Computed values

SCAN+rVV10 predicts that Ta2AlC MAX phase (P63/mmc) has a D(E) averaged from about 0.2 eV below to about 0.2 eV above E$_F$ of 0.316 states/eV per atom. HISS gives hexagonal NbTiSi (P-62m) a D(E) averaged from about 0.2 eV below to about 0.2 eV above E$_F$ of 0.363 states/eV per atom. AM05 predicts that hexagonal RbAu$_5$ (P6/mmm) has a D(E) averaged from about 0.2 eV below to about 0.2 eV above E$_F$ of 0.225 states/eV per atom. PBEsol predicts that monoclinic Pd$_5$Sn (C2/m) has a volume per atom of 15 Å3/atom. LDA gives cubic MoRu (Pm-3m) (remark: doubtful) a D(E) averaged from about 0.2 eV below to about 0.2 eV above E$_F$ of 2.150 states/eV per atom and a maximum atom-resolved spin moment of 0.000 μB. r2SCAN predicts that cubic Ag$_3$SbO$_4$ (P-43n) ([110] axis strained uniaxially by +1%) has a volume per atom of 15 Å3/atom. TASK gives trigonal In$_2$GaTeSe$_2$ (P3m1) ([11-20] axis strained uniaxially by -1.6%) a calculated energy gap of 0.8 eV. vdW-DF2 gives hexagonal diamond Sn (biaxially strained by -0.5% in the (0001) plane) a lowest optical phonon frequency at Γ (imaginary shown as negative) of 27.05 cm-1.